MVS predicts that a neutral Sr self-interstitial in Rh4SrSi3 (space group P4/mmm, no. 123) (32-atom cell) has a density of states within about 0.4 eV of the Fermi level of 0.395 states/eV per atom. HSE06 gives Mo-site Li in MoTaN (space group P4/nmm, no. 129) (6.25% Li) a density of states within about 0.4 eV of the Fermi level of 0.228 states/eV per atom. r2SCAN predicts that a neutral Zr vacancy defect (site 2 of 3) in ordered Hf0.375Zr0.625N (space group P-1, no. 2) (32-atom cell) has a density of states within about 0.4 eV of the Fermi level of 0.272 states/eV per atom. r2SCAN gives Si-site Sb in Ni2MoSi2 (space group P4/mbm, no. 127) (1 in 12) a density of states within about 0.4 eV of the Fermi level of 0.274 states/eV per atom. v2-sregTM predicts that A15 AuV3 has a density of states within about 0.4 eV of the Fermi level of 1.394 states/eV per atom. r²SCAN+D3(BJ)-ATM predicts that La-site Hf in ordered Mg0.5Zn0.5La (space group P4/mmm, no. 123) (1 in 16) has a density of states within about 0.4 eV of the Fermi level of 0.871 states/eV per atom. r²SCAN+SOC gives Ni3Pt4CoSi4 (space group Pm, no. 6) a density of states within about 0.4 eV of the Fermi level of 0.297 states/eV per atom. HSE06 gives a neutral Cu-on-Si antisite in SrMgCu2Si2 (space group P-3m1) (24-atom cell) a density of states within about 0.4 eV of the Fermi level of 0.335 states/eV per atom. r2SCAN gives O-site H in Zr3O (space group R-3c, no. 167) (1 in 8) a density of states within about 0.4 eV of the Fermi level of 0.566 states/eV per atom. r2SCAN predicts that Sr-site La (site 3 of 3) in Bi3Sr7O2 (space group I4/mmm, no. 139) (1 in 14) has a density of states within about 0.4 eV of the Fermi level of 0.469 states/eV per atom. HSE06 gives Al3Cu3Ni2 (space group P-62m, no. 189) a density of states within about 0.4 eV of the Fermi level of 0.224 states/eV per atom. rMS-RPBEl gives a neutral H interstitial defect in Pt2Ta5Ti (space group P-4m2, no. 115) (32-atom cell) a density of states within about 0.4 eV of the Fermi level of 0.814 states/eV per atom. PBEsol predicts that substitutional Pt in fcc iron (space group Fm-3m, no. 225) (1 in 27) (remark: doubtful) has a density of states within about 0.4 eV of the Fermi level of 1.445 states/eV per atom, a spin polarisation near the Fermi level of -1.67 %, a net spin moment of the cell of 5.348 μB and a largest spin moment on one atom of 1.417 μB. optB88-vdW predicts that Ca2Pt3Sb (space group R-3m) has a density of states within about 0.4 eV of the Fermi level of 0.438 states/eV per atom. r²SCAN+SOC gives IrPd7 (space group Fm-3m) a density of states within about 0.4 eV of the Fermi level of 1.520 states/eV per atom. HSE06 gives a neutral Cu antisite on the Au site (next to 8 Au and 2 Cu) in CuAu11Sr (space group P-1, no. 2) (26-atom cell) (remark: doubtful) a density of states within about 0.4 eV of the Fermi level of 0.210 states/eV per atom. r2SCAN gives Sc-site Ti in Sn3CoIr2Sc3 (space group P-62m, no. 189) (1 in 9) a density of states within about 0.4 eV of the Fermi level of 0.327 states/eV per atom, a spin polarisation near the Fermi level of -11.88 %, a net spin moment of the cell of 1.787 μB and a largest spin moment on one atom of 0.826 μB. r²SCAN+rVV10 predicts that P substituting for N in Hf3Zr2C4N (space group R-3m) (1 in 4) has a density of states within about 0.4 eV of the Fermi level of 0.160 states/eV per atom. vdW-DF3-opt1 predicts that Al4Ga3AgCa2 (space group P-4m2, no. 115) has a density of states within about 0.4 eV of the Fermi level of 0.287 states/eV per atom. HSEsol gives Ga8Ru3Y3 (space group C2/m, no. 12) a density of states within about 0.4 eV of the Fermi level of 0.394 states/eV per atom. PBEsol predicts that Ga2Rh4Mg5 (space group P-1, no. 2) has a density of states within about 0.4 eV of the Fermi level of 0.270 states/eV per atom. LDA predicts that a neutral C interstitial defect in CoPdO2 delafossite (28-atom cell) has a density of states within about 0.4 eV of the Fermi level of 0.350 states/eV per atom. r2SCAN predicts that Ga substituting for Al in FeCu2Al4 (space group I4/mmm) (1 in 20) has a density of states within about 0.4 eV of the Fermi level of 0.456 states/eV per atom. HSEsol gives a neutral Fe vacancy defect (site 2 of 3) in Co6Fe5Mn (space group Immm, no. 71) (24-atom cell) a density of states within about 0.4 eV of the Fermi level of 0.233 states/eV per atom, a spin polarisation near the Fermi level of 0.85 %, a net spin moment of the cell of 55.95 μB and a largest spin moment on one atom of 3.679 μB.